HSE run on rock-salt CsI, +3% equibiaxial strain in (001) finished: calculated smallest valence-to-conduction band gap at the same k-point = 4.864 eV [expt.: unstrained CsI (B2 (CsCl-type), Pm-3m): band gap = 6.3 eV]
LDA run on ordered W0.5Mo0.5Se0.5Te1.5 (space group P3m1), (0001) plane strained biaxially by +1%, remaining dimensions unchanged finished: CBM effective mass = 0.79 m0